When a (001)-oriented film of YMnGe (about 14 Å thick (on the ordered crystal's own axes), with La for the outermost Y) is calculated with PBEsol+DMFT, the largest lasting magnetic moment of any d shell in the paramagnetic regime is 2.461 Bohr magnetons and the maximum short-time (τ = 0) d-shell moment is 2.940 Bohr magnetons.
When VCoSi (R-3m) is calculated with PBEsol+DMFT, the largest lasting magnetic moment of any d shell in the paramagnetic regime is 0.288 Bohr magnetons and the maximum short-time (τ = 0) d-shell moment is 1.942 Bohr magnetons.